formula; space group; case; functional; remark; surface energy [J/m²]
Hf2V2C3; C2/m; (001) surface, 14.9 Å film; GGA-PBEsol; -; 2.52
tetragonal Pu2Pt2In(100) surface; P4/mbm; d_slab = 7.6 Å; optB86b-vdW; "not the ground state; doubtful: it includes the strain energy of another functional's geometry"; 1.60
monoclinic InGaTe3(100) surface; C2; d_slab = 6.4 Å; HSE06 hybrid DFT; -; 0.18
PtCu6; R-3; (11-20) surface, 10.2 Å film; r2SCAN meta-GGA; -; 1.77
cubic RhZnSn(110) surface; F-43m; d_slab = 6.4 Å; PET-OMAD-S (machine-learned potential); -; 1.11
Rh2B; Pnnm; (001) surface, 4.7 Å film; HSE06 hybrid DFT; doubtful: it includes the strain energy of another functional's geometry; 2.77
tetragonal Co8Sn(100) surface; I4/mmm; d_slab = 11.3 Å; GGA-PBEsol; -; 2.79
TaPt5; Cmmm; (010) surface, 5.9 Å film; EAM (force field); -; 1.85
tetragonal LaCoPO(100) surface; P4/nmm; d_slab = 3.9 Å; vdW-DF-C09; doubtful: it includes the strain energy of another functional's geometry; 1.44
trigonal Li2NbF6(10-10) surface; P-31m; d_slab = 17.1 Å; r²SCAN+SOC; doubtful: it includes the strain energy of another functional's geometry; 0.36
tetragonal Zr4In2N(001) surface; I41/amd; d_slab = 13.8 Å; HSE06 hybrid DFT; doubtful: it includes the strain energy of another functional's geometry; 1.21
orthorhombic WCoPt(010) surface; Imm2; d_slab = 9.2 Å; HSE06 hybrid DFT; doubtful: it includes the strain energy of another functional's geometry; 1.59
tetragonal Ga2Al3Sb5(100) surface; I-4m2; d_slab = 4.3 Å; DFT-LDA; doubtful: it includes the strain energy of another functional's geometry; 0.58
monoclinic CrP2(100) surface; C2/m; d_slab = 17.6 Å; HSE03; doubtful: it includes the strain energy of another functional's geometry; 1.69
monoclinic La3NiCu3(001) surface; C2/m; d_slab = 14.5 Å; r2SCAN meta-GGA; -; 0.98
hexagonal VGaO3(10-10) surface; P63/mmc; d_slab = 5.5 Å; HSE06 hybrid DFT; doubtful: it includes the strain energy of another functional's geometry; 1.13